A (310) slab of Cu2Ru3O8 (C2/m) (top layer O, then RuO) was studied in r2SCAN, where its shift of the outer O atoms toward the vacuum, relative to the slab midplane equals -0.14 Å.
Within r²SCAN with HSE06 band edges, a carbon-for-nitrogen substitution in Li8N2Te (I41md) (defect formation energy minimized over growth conditions) is found to have a formation energy at the VBM for charge state +1 of 1.21 eV, a formation energy at the VBM for charge state 0 of 1.98 eV and a formation energy at the VBM for charge state -1 of 3.94 eV.
A manganese-for-aluminum substitution in Ca3Al2Si3O12 (Ia-3d) (defect formation energy minimized over growth conditions) was studied in r²SCAN with HSE06 band edges, where its energy of defect formation with the Fermi level at the gap centre equals 0.21 eV.
Within HSE06, the (100) surface of CaNiCoF6 (P42nm) (ending in 2 F over F, from the bulk band edges) is found to have an IP of 8.23 eV.
Within HSE06, an aluminum-for-magnesium substitution in MgTi2O2(PO4)2 (P21/c) (remark: further charges may be stable) is found to have a transition level ε(1+/0) measured from the VBM of 3.97 eV and a transition level ε(1+/0) measured down from the CBM of 1.10 eV.
Within HSE06, a (21-34) slab of In6IrO12 (R-3) (top layer O, then In6IrO10, from the bulk band edges) is found to have an IP of 7.17 eV.
Within r²SCAN+rVV10 with HSE06 band edges, an aluminum-for-magnesium substitution in MgCdZn2Se4 (I-42m) is found to have a transition level ε(1+/0) measured from the VBM of 2.40 eV and a transition level ε(1+/0) measured down from the CBM of 0.03 eV.
Ba on Rb's site in RbBiCr4O14 (P21/c) was studied in r²SCAN with HSE06 band edges (remark: further charges may be stable), where its transition level ε(1+/0) measured from the VBM equals 2.51 eV and its transition level ε(1+/0) measured down from the CBM equals 0.91 eV.
Within r²SCAN with HSE06 band edges, a missing barium atom in perovskite barium stannate (defect formation energy minimized over growth conditions) is found to have a formation energy at the VBM for charge state +2 of 4.42 eV, a formation energy at the VBM for charge state -1 of 5.31 eV and a formation energy at the VBM for charge state -2 of 6.08 eV.
A (20-1) slab of NiMnP2O7 (C2) (top layer O, then O, half a layer of NiMnP2O2 and O) was studied in r²SCAN+U, where its position of filled surface states above the valence band edge equals 0.16 eV, its offset of the empty surface band minimum below the bulk CBM equals 0.84 eV and its azimuthally averaged tensile surface stress equals 0.5 N/m.
Within r²SCAN with HSE06 band edges, W on V's site in IrV3O9 (C2/c) (site 8f at 0.12 0.1 0.18) (remark: further charges may be stable) is found to have a 0–0 transition energy for hole capture starting from charge state 0 of 1.27 eV, a reorganisation energy λ for hole capture by a centre of charge 0 of 0.22 eV, a ⟨ħω⟩ (h⁺ capture, initial q = 0) of 80 meV, a S (Huang–Rhys, lower bound) for h⁺ capture at q = 0 of 2.8, a classical barrier ΔE_b for non-radiative hole capture in the 0 charge state of 1.24 eV and a photoluminescence peak energy for radiative recombination of a valence-band hole with the defect in charge state 0 of 1.05 eV.
A missing selenium atom in RuPSe (P21/c) was studied in r²SCAN with HSE06 band edges, where its 0–0 transition energy for hole capture starting from charge state 0 equals 0.47 eV, its reorganisation energy λ for hole capture by a centre of charge 0 equals 0.17 eV, its ⟨ħω⟩ (h⁺ capture, initial q = 0) equals 27 meV, its S (Huang–Rhys, lower bound) for h⁺ capture at q = 0 equals 6.4, its classical barrier ΔE_b for non-radiative hole capture in the 0 charge state equals 0.13 eV and its photoluminescence peak energy for radiative recombination of a valence-band hole with the defect in charge state 0 equals 0.29 eV.
Within r²SCAN with HSE06 band edges, a missing magnesium atom in SrMg2N2 (P-3m1) is found to have a transition level ε(1−/2−) measured from the VBM of 0.95 eV and a transition level ε(1−/2−) measured down from the CBM of 1.96 eV.
Within r²SCAN with HSE06 band edges, Zn on Li's site in Li2Mg2(SO4)3 (Pbcn) (remark: further charges may be stable) is found to have a transition level ε(1+/1−) measured from the VBM of 5.23 eV and a transition level ε(1+/1−) measured down from the CBM of 2.53 eV.
A neutral missing silver atom in wurtzite-stannite Ag2ZnGeS4 (Ag-rich conditions) was studied in r2SCAN, where its energy of formation with atoms fixed at their unrelaxed positions equals 1.05 eV.
A missing cadmium atom in CdBeSe2 (Pna21) (defect formation energy minimized over growth conditions) was studied in r²SCAN with HSE06 band edges, where its formation energy at the VBM for charge state +2 equals 1.18 eV, its formation energy at the VBM for charge state -1 equals 2.53 eV and its formation energy at the VBM for charge state -2 equals 3.67 eV.